{"compound": "amorphous InGaZnO4 of low density (5.53 g/cm³)", "system": "Ga atom (bonded to 4 O at 1.82 to 1.90 Å) (the higher in coupling of 2 such), defect-free, quenched sample 7", "method": "HSE06 on r2SCAN geometries", "remark": "such values missed their lab check; a learned potential made the glass", "⁷¹Ga quadrupole coupling constant (C_Q) [MHz]": -18.8}